Computed values

[r²SCAN] BaO9Si4 [P-6c2]: bulk elastic modulus = 147 GPa
[r²SCAN] Ta4Ti [R-3m]: bulk elastic modulus = 180 GPa
[r²SCAN] Sb4V5 [I4/m]: bulk elastic modulus = 65 GPa
[r²SCAN] TiW [Cmmm]: bulk elastic modulus = 199 GPa
[r²SCAN] As2MnSc6 [P-62m]: bulk elastic modulus = 75 GPa
[r²SCAN] La2Pt [P4/mmm]: bulk elastic modulus = 56 GPa
[r²SCAN] B2Fe5Y [Immm]: bulk elastic modulus = 169 GPa
[r²SCAN] KNa2PS4 [I-42m]: bulk elastic modulus = 25 GPa